Calculated properties

* orthorhombic Pb₃Se₂S (Cmcm, no. 63): SOGGA formation energy per atom -0.46 eV atom⁻¹